Calculated properties

DD-PBE0 on HSE06 geometries run on wurtzite GaN in P6₃mc, substitutional Ni on the Ga site, charge 0, spin 3/2, about C3v symmetry, nucleus: Ga with 4 N at 1.95 Å, 5.51 Å from the atom with the most spin, mean of 3 alike finished: ⁶⁹Ga nuclear quadrupole coupling eQV_zz/h = 2.06 MHz, atomic spin population (Voronoi partitioning) = 0.000 electrons